We ran DFT-r2SCAN on Pt₈Ru (I4/mmm) (remark: doubtful: the cells may be in different spin or electronic states, so their differences needn't come from the stated change) and found that its lattice constant a is 8.344 Å, its lattice constant c is 3.914 Å, its mean distance to the nearest neighbour is 2.746 Å and its mean distance from Pt to its 12 nearest neighbours is 2.780 Å.
We ran DFT-r2SCAN on GaAs (P4₂/mnm) and found that its lattice constant a is 6.923 Å and its lattice constant c is 4.008 Å.
When As replacing O (AsO) (site 4 of 4) in Ga₄SrO₇ (C2/c) (on 1 of 14 sublattice sites) is calculated with DFT-r2SCAN, the lattice constant a is 13.87 Å, the lattice constant b is 9.365 Å, the lattice constant c is 5.728 Å, the mean distance from the doped site to its 3 nearest neighbours is 2.502 Å and the change in volume per atom is 4.120 %.
We ran DFT-r2SCAN on NbCsP₂O₈ (C2/m) and found that its lattice constant a is 8.737 Å, its lattice constant b is 5.260 Å and its lattice constant c is 8.865 Å.
When Sc2Zr3N4 (P-3m1) is calculated with DFT-r2SCAN, the lattice constant a is 3.229 Å, the lattice constant c is 13.09 Å, the density is 5.895 g/cm³, the mean distance to the nearest neighbour is 2.257 Å and the shortest distance between two atoms is 2.244 Å.
When Au₅Pd₆Fe (Cmmm) is calculated with DFT-PBEsol, the lattice constant a is 3.995 Å, the lattice constant b is 11.95 Å, the lattice constant c is 7.724 Å, the density is 15.13 g/cm³, the mean distance to the nearest neighbour is 2.730 Å and the shortest distance between two atoms is 2.697 Å.
When Mg substituting for Y in Y2BiO2 (I4/mmm) (1 in 10) is calculated with DFT-r2SCAN, the lattice constant a is 3.842 Å, the lattice constant c is 13.74 Å, the mean distance from the doped site to its 4 nearest neighbours is 2.015 Å and the change in volume per atom is 0.499 %.
We ran DFT-PBEsol on Sb substituting for Ti in C15 TiCo2 (Fd-3m) (1 in 16) and found that its lattice constant a is 6.568 Å, its mean distance from the doped site to its 16 nearest neighbours is 2.790 Å and its change in volume per atom is 0.681 %.